First-principles data

Formula; Space group; Case; Functional; Result
AlInGaP₂As; No. 25; 2:2 superlattice; PBE; mean distance from Al to its 4 nearest neighbours 2.437 Å
Ga₂AlInAs₂Sb₂; No. 6; 3:3 superlattice; PBEsol; "mean distance from Al to its 4 nearest neighbours 2.548 Å; mean distance from In to its 4 nearest neighbours 2.688 Å"